Calculated properties

| formula | system | method | remark | ⁷¹Ga quadrupolar coupling constant C_Q [MHz] |
|---|---|---|---|---|
| amorphous multicomponent oxide with In, Ga and Zn cations in a mole ratio of 1:1:2 | Ga atom (bonded to 4 O; 3.58 Å from the defect) at interstitial H (charge -1; as H on metal; nearest metals Zn at 1.7 Å, Ga at 1.7 Å, Zn at 2.6 Å, Ga at 3.2 Å and In at 3.3 Å) | LAK on r2SCAN geometries | such values missed their lab check; a learned potential made the glass; usually not the lowest form at this charge; includes a lasting rearrangement of the glass; the sign means little, as η is near 1 | 16.0 |